Calculated properties

SiH2(NHtBu)2 adsorbed on Si(100)-(2×1), with one Cl on each dimer atom, coverage 0.42 per nm², intact | rev-vdW-DF2//r2SCAN+rVV10 (remark: not checked against measurements) | E_slab+ads − E_slab − E_ads,free: -0.45 eV
cubic rhodium aluminide (Pm-3m, #221), free-standing (110) nanofilm (thickness 2.32 nm), thickness of 11 atomic planes | PBEsol on rescaled r2SCAN geometries (remark: this method missed its lab check on elements' work functions) | work function: 4.98 eV
atomic Al adsorbed on Ru(10-15) | rev-vdW-DF2 | d_min(Al–Ru), adsorbate Al to surface Ru: 2.54 Å
rhombohedral indium gallium zinc oxide (R3m, #160), Au_Ga, charge-neutral defect, ordered configuration, averaged over crystal directions | PBEsol (partly with r2SCAN force constants) + T-matrix and Boltzmann transport (remark: the same calculation in r2SCAN missed its lab check; the real, disordered material conducts heat much less well) | 300 K lattice thermal conductivity at a defect density of 1E17 cm-3: 23.2 W/m-K | lattice thermal conductivity (LTC) with 1 × 10^18 defects/cm^3 at T = 300 K: 23.0 W/m-K | lattice thermal conductivity κl (300 K, 1e19 defects/cm³): 21.6 W/m-K | phonon thermal conductivity at 300 K and a defect density of 1 × 10²⁰ cm⁻³: 16.0 W/m-K | lattice part of the thermal conductivity at 300 K with 1 × 10²¹ defects per cm³: 8.06 W/m-K